crystal; space group; system; functional; remark; result
tetragonal Mo5Si3; I4/mcm; -; HSE06 hybrid DFT; not checked against measurements; "product ρλ of resistivity and mean free path (constant mean free path, along a) 16.3 ×10⁻¹⁶ Ω m²; product ρλ of resistivity and mean free path (constant mean free path, along c) 19.6 ×10⁻¹⁶ Ω m²; product ρλ of resistivity and mean free path (constant mean free path, averaged over directions) 17.2 ×10⁻¹⁶ Ω m²"
wurtzite AlN with 16.7% La on the cation sublattice, the La atoms filling neighboring basal planes in turn; -; homogeneous ferroelectric switching via the layered hexagonal (h-BN-like) state, Al₄₀La₈N₄₈ supercell, zero external stress; HSE06 on r²SCAN+rVV10 geometries; not checked against measurements; switching barrier 373.3 meV per formula unit
single Ni adatom on free-standing pristine monolayer 1H-WSe₂ under 6% biaxial tensile strain; -; -; HSE06+rVV10 on r²SCAN+rVV10 geometries; the same calculation in r2SCAN+rVV10 missed its lab check; "binding energy (at its deepest site, against the free atom, positive if bound) 2.99 eV; energy relative to the free atom (at the transition state for passing through) -2.20 eV"
reduced-density amorphous InGaZnO₄ (ρ = 5.24 g cm⁻³); -; "O atom (bonded to 3 In and 1 Zn; 2.75 Å from the defect) at an O vacancy holding two H (charge 0; as two H on metals; the missing O was bonded to 2 In and 2 Zn; nearest metals Zn at 2.1 Å, In at 2.2 Å, Zn at 2.6 Å, In at 3.2 Å and Ga at 3.4 Å)"; r2SCAN meta-GGA; "not checked against measurements; a learned potential made the glass; includes a lasting rearrangement of the glass; with the core hole its sign may differ"; "initial-state O 1s binding-energy shift (relative to its element's mean in the defect-free film) 0.09 eV; initial-state O 1s binding-energy shift (relative to the same atom without the defect) 0.09 eV"
bare Cu(111) slab; -; "reaction HfCl4 → HfCl3* + Cl* at a full inhibitor layer of ethanol (bound by EtOH → C2H5O* + ½ H2; 4.7 per nm²), less one molecule per cell,, surface cell area 1.48 nm², p = 10 Pa"; transition-state theory on optB88-vdW//r²SCAN+rVV10; "not checked against measurements; includes a rearrangement of the surface; the inhibitors move aside, over an unknown barrier; the product can fall back, so it assumes a further step that takes 1 s; with estimated vibrations"; "log10 of the net rate per site in s⁻¹, ignoring competing reactions (150 °C) -3.9; log10 of the net rate per site in s⁻¹, ignoring competing reactions (250 °C) -3.0; log10 of the net rate per site in s⁻¹, ignoring competing reactions (350 °C) -2.4"
amorphous In-Ga oxide (In:Ga = 2:1); -; "In atom (bonded to 6 O and 1 H; to 6 O without the defect; 2.22 Å from the defect) at interstitial H (charge -1; as H on metal; nearest metals In at 1.8 Å, In at 2.2 Å, Ga at 2.3 Å, In at 2.6 Å and Ga at 3.5 Å)"; r2SCAN meta-GGA; "not checked against measurements; a learned potential made the glass; usually not the lowest form at this charge; without the cell's charged background, about 0.2 eV higher per unit of positive charge; with the core hole its sign may differ"; "initial-state In 1s binding-energy shift (relative to its element's mean in the defect-free film) 0.63 eV; initial-state In 1s binding-energy shift (relative to the same atom without the defect) 0.07 eV"
cyclo[C(CCH₃)CCHCHCH]* → cyclo[C(CCH₂)CCHCHCH]* + H* on Al/Ni-terminated NiAl(110); -; -; harmonic transition-state theory on rev-vdW-DF2; this method missed its lab check on barriers; "log10 of the forward rate constant in s⁻¹ (200 °C) 7.5; log10 of the forward rate constant in s⁻¹ (300 °C) 8.4; log10 of the forward rate constant in s⁻¹ (400 °C) 9.1; log10 of the backward rate constant in s⁻¹ (300 °C, per site at unit coverages) 7.9"
diamond (C); -; arsenic substitutional, charge 0, spin 1/2, about C3v symmetry, nucleus: C with 4 C at 1.54 Å, 4.64 Å from the atom with the most spin, mean of 3 alike; r²SCAN on HSE06 geometries; the cell is far too small for this state; net spin on the atom (in its Voronoi cell) 0.006 electrons
heavily bismuth-doped 3C-SiC (F-43m) with 1.56% carbon-site substitution (7.6×10²⁰ cm⁻³); -; periodic charge-neutral doping, pristine r2SCAN lattice constants, SOC not included; r2SCAN meta-GGA; "not checked against measurements; the valence band edge is ill-defined"; "shift on doping of the lowest level into which the valence band edge splits -0.160 eV; spectral weight of the lowest level into which the valence band edge splits 70 %; shift on doping of the second-lowest level into which the valence band edge splits 0.549 eV; spectral weight of the second-lowest level into which the valence band edge splits 25 %"
bare, unpassivated (110) RuAl; -; Cl atom (bonded to Al and 2 Ru of the surface) of reacted MoOCl4 (split into Cl3MoO (on Al and Ru) and Cl (on Al and Ru)), adsorbed at an areal density of 1.00/nm²; r²SCAN ΔSCF on r²SCAN+rVV10 geometries; "not checked against measurements; other products may be lower"; "core-level Cl 2p3/2 binding-energy shift (relative to Cl bonded to Mo in gaseous MoOCl4, after adding the adsorbate-free surface's work function) -2.35 eV; initial-state part of the Cl 2p3/2 shift (relative to Cl bonded to Mo in gaseous MoOCl4, after adding the adsorbate-free surface's work function) 0.06 eV; final-state (screening) part of the Cl 2p3/2 shift (relative to Cl bonded to Mo in gaseous MoOCl4, after adding the adsorbate-free surface's work function) -2.41 eV"
amorphous SiO2 with 4.1 OH per nm²; -; "reaction C4H12NOSi* + H* → C4H13NOSi at a full inhibitor layer of bis(dimethylamino)dimethylsilane (bound by SiMe2(NMe2)2 + H* → SiC4H12N* + C2H7N; 2.1 per nm²), 1.45 nm² cell"; transition-state theory on r²SCAN+rVV10; "this method missed its lab check on layers' densities and losses; a lower path may exist; one patch of a glass that a learned potential made; the adsorbed product is no minimum; the loss may only thin the layer; the products lie above the transition state; the slab has a lower form"; "log10 of the net rate per site in s⁻¹, ignoring competing reactions (150 °C) -8.9; log10 of the net rate per site in s⁻¹, ignoring competing reactions (250 °C) -3.9; log10 of the net rate per site in s⁻¹, ignoring competing reactions (350 °C) -0.7; log10 of the net rate per site in s⁻¹, ignoring competing reactions (450 °C) 1.2"
N_O defect in a-In-Ga-Zn-O with a cation ratio of In:Ga:Zn = 1:1:2; -; site: O, original neighbors: Zn 1.94 Å, Zn 2.00 Å, In 2.12 Å, Ga 2.14 Å; HSE06 (relaxed in HSE06); "a learned potential made the glass; not checked against measurements, and a related check on crystals missed; one site in one model"; "transition level below conduction band (+1/0) 1.37 eV; transition level below conduction band (0/-1) 1.34 eV; transition level above valence band (+1/-1) 1.24 eV; transition level above valence band (+1/0) 1.23 eV; transition level above valence band (0/-1) 1.26 eV"
Rh₅Ga₂As; Pbam; r²SCAN geometry, c < a < b setting; LAK + Boltzmann transport with a constant relaxation time; the same calculation in r2SCAN missed its lab check on Hall coefficients for a constant mean free path; "ordinary weak-field Hall coefficient at 295 K (negative if electron-like) (field along a) 1.71 ×10⁻¹⁰ m³/C; ordinary weak-field Hall coefficient at 295 K (negative if electron-like) (field along b) 2.77 ×10⁻¹⁰ m³/C; ordinary weak-field Hall coefficient at 295 K (negative if electron-like) (field along c) 1.97 ×10⁻¹⁰ m³/C; ordinary weak-field Hall coefficient at 295 K (negative if electron-like) (averaged over directions) 2.15 ×10⁻¹⁰ m³/C"
clean 2×1-reconstructed Si(001) surface; -; band of the Si-H stretch of SiH bonded to three Si (one mode per cell) at the reacting site after the step GeH4(g) → GeH3* + H* (at the two atoms of one dimer (bare Si and bare Si)), 2.4 nm² per periodic cell; rev-vdW-DF2; the product may have lower forms; harmonic wavenumber 2080 cm-1
NH2 adsorbed on Al-terminated θ-CuAl2(001); -; -; rev-vdW-DF2; -; "net Bader charge on the adsorbate -0.90 e; work function change on adsorption (one adsorbate per 1.46 nm²) -0.32 eV; highest harmonic wavenumber of the adsorbate 3385 cm-1"
an isolated pair of neutral Cd and Xe atoms; -; lowest electronic state found, head-on collision, by centre-of-mass energy; scalar-relativistic PBE0; not checked against measurements; "distance of closest approach (at 1000 eV) 0.734 Å; distance of closest approach (at 3000 eV) 0.529 Å"
monoclinic ZrO₂; P2₁/c; vacancy-mediated sulfur diffusion on the oxygen sublattice, path: the lowest for long-range travel within one plane, charge +2; HSE06 hybrid DFT; "a rival form or path lies close; not checked against measurements"; "lowest principal value of the saddle's elastic dipole less the ground state's orientation average (positive if it expands the crystal) 0.8 eV; middle principal value of the saddle's elastic dipole less the ground state's orientation average (positive if it expands the crystal) 6.6 eV; highest principal value of the saddle's elastic dipole less the ground state's orientation average (positive if it expands the crystal) 11.9 eV"
Hf-site co-substituted SrHfO₃ perovskite (1 Al + 1 Ta, 8-f.u. cell); -; lowest arrangement found, stress-free, space group P-1, pseudocubic axes a ≤ b ≤ c, single domain at 0 K and fixed strain; DFT (PBEsol); not checked against measurements; "permittivity between fields of ±1 MV/cm (along c) 40.7; polarization induced by 1 MV/cm (along c) 3.52 μC/cm²; energy density stored at 1 MV/cm (along c) 1.76 J/cm³"
gas-phase dissociation SiH3(OtBu)⁺ → SiH2(OtBu) + H⁺; -; -; ωB97M-V//ωB97X-D3(BJ); not checked against measurements; dissociation energy at 0 K 7.90 eV
β-Si₃N₄; -; carbon substituting for nitrogen, N site, CN = 3 (Si), d_avg = 1.74 Å, M = 1 μB (q = 0), 0 μB (q = -1), metastable at q = 0; HSE06 hybrid DFT; such barriers missed their lab check, and real ones can be far lower; Marcus capture barrier (hole capture at charge -1) 0.44 eV
atomic F adsorbed on fluorinated monoclinic HfO2(-111), with 18.3 F per nm²; -; areal density of adsorbates: 0.76 nm⁻²; r²SCAN+rVV10; "the surface is metastable, as it has a lower form; a bond of the surface opens"; "deformation energy of the surface 3.80 eV; interaction energy of the deformed adsorbate and surface -5.85 eV; nonlocal dispersion term of the adsorption energy 0.10 eV; zero-point energy change on adsorption 0.06 eV; highest harmonic wavenumber of the adsorbate 439 cm-1"
NiRhAs; P4/nmm; r2SCAN structure; DFT (PBEsol); -; mean Fermi velocity 6.20 ×10⁵ m/s
clean C54-TiSi₂(001); -; Cl atom (bonded to Si) of intact adsorbed SiHCl3, adsorbed at an areal density of 0.64/nm²; RPBE ΔSCF on r²SCAN+rVV10 geometries; "its lab check passed, but had no case like this; the thin slab distorts; the surface is metastable, as it has a lower form; at best metastable, as a reacted form is lower; a charge-transfer final state, so the main line may lie higher"; core-level Cl 2p3/2 binding energy (from the Fermi level, calibrated to one measured line) 201.02 eV
otherwise hydrogen-terminated Ge(110) surface; -; reaction CH3* + H* → CH4(g) (recombinative desorption) at two bonded surface atoms (Ge-CH3 and Ge-H), in-plane supercell area 1.36 nm²; transition-state theory on HSE06-D3(BJ)//r²SCAN+rVV10; "r2SCAN+rVV10 missed its lab check on barriers; a higher saddle may lie on the way; the surface rearranged as it relaxed"; "log10 of the rate constant of crossing the barrier in s⁻¹ (300 °C) -9.1; log10 of the rate constant of crossing the barrier in s⁻¹ (400 °C) -5.7; log10 of the rate constant of crossing the barrier in s⁻¹ (500 °C) -3.2"